Calculated properties

r²SCAN+rVV10 predicts that Pb3SeTe2 (P-3m1) has a magnetic moment of 0.00 μB per atom.
hybrid DFT (HSE06) gives Ag4S7Si2Zn (Cc) a magnetic moment of 0.00 μB per atom.
HSEsol gives lanthanum copper oxytelluride (P4/nmm) a magnetic moment of 0.00 μB per atom.
r²SCAN+rVV10 gives BaLa2O4 (Fd-3m) a magnetic moment of 0.00 μB per atom.
r²SCAN+U predicts that B5CoNdO10 (P21/c) (remark: 4f moments left out; the magnetic order is undecided) has a magnetic moment of 0.18 μB per atom.
rev-vdW-DF2 predicts that InSbSe3 (R3m) has a magnetic moment of 0.00 μB per atom.
DFT (r2SCAN) predicts that N5Nb4 (I4/m) has a magnetic moment of 0.00 μB per atom.
DFT (r2SCAN) gives Pt12Si5 (I4/m) a magnetic moment of 0.00 μB per atom.
r²SCAN+rVV10 gives Cd6SiTe8 (F-43m) a magnetic moment of 0.00 μB per atom.
r²SCAN+rVV10 predicts that Mg2Se4Sn (Pnma) has a magnetic moment of 0.00 μB per atom.
DFT (PBEsol) gives CNTi6 (P-31c) a magnetic moment of 0.00 μB per atom.
DFT (r2SCAN) predicts that Co4FeSi2Ti (P4/mmm) has a magnetic moment of 1.00 μB per atom.
r²SCAN+rVV10 predicts that In7PdSe20 (P1) has a magnetic moment of 0.00 μB per atom.
DFT (r2SCAN) predicts that AgKS3Zr (Cmcm) has a magnetic moment of 0.00 μB per atom.
DFT (r2SCAN) gives AuPt7 (Fm-3m) a magnetic moment of 0.00 μB per atom.
r²SCAN+rVV10 gives Cu8Mg16PdIn7Se32 (P1) a magnetic moment of 0.00 μB per atom.
r²SCAN+rVV10 gives chalcopyrite Sb2SiZn a magnetic moment of 0.00 μB per atom.
DFT-LDA predicts that InN4Zr6 (Cmcm) has a magnetic moment of 0.00 μB per atom.
DFT (r2SCAN) gives AlCu2Pr (Cmcm) (remark: 4f moments left out) a magnetic moment of 0.00 μB per atom.
DFT (r2SCAN) predicts that C2N3Ti8 (C2/m) has a magnetic moment of 0.00 μB per atom.
hybrid DFT (HSE06) predicts that SmBi3O4Cl4 (Pmm2) (remark: 4f moments left out) has a magnetic moment of 0.00 μB per atom.
DFT (r2SCAN) gives GeS4Sc5 (I4/m) a magnetic moment of 0.00 μB per atom.
r²SCAN+rVV10 predicts that AuBaLi2 (R3m) has a magnetic moment of 0.00 μB per atom.
DFT (r2SCAN) predicts that O12Tm4Zr3 (P-1) (remark: 4f moments left out) has a magnetic moment of 0.00 μB per atom.